First-principles data

formula	system	theory	remark	⁶⁷Zn quadrupolar coupling constant C_Q [MHz]	ηQ
amorphous In-Ga-Zn oxide (In:Ga:Zn = 1:3:6)	Zn atom (bonded to 4 O; 3.16 Å from the defect) at an O vacancy holding two H (charge 0; as two H on metals; the missing O was bonded to 4 Zn; nearest metals Zn at 1.8 Å, Zn at 2.1 Å, Zn at 2.4 Å, Zn at 2.8 Å and Ga at 3.4 Å)	DFT-r2SCAN	such values missed their lab check; a learned potential made the glass	31.1	0.75